| compound | system | method | remark | activation energy of the defect's diffusivity at charge +2, 100 to 400 °C [eV] | log₁₀(D₀ / cm² s⁻¹) for charge state +2, 100–400 °C |
|---|---|---|---|---|---|
| a-InGaZnO4 containing one V_O | 168-atom model no. 7 | HSE06 + transition-state theory with r2SCAN prefactors | a learned potential made the glass; not checked against measurements; corrected for the glass's own relaxation | 1.48 | -0.5 |